Calculated properties

Q: What does RPA@PBEsol give for Fe2CoGe [P4/mmm] (remark: doubtful: it includes the strain energy of another functional's geometry)?
A: The mixing energy relative to Fe3Ge and Co3Ge in the Pm-3m structure is -31.25 meV per atom.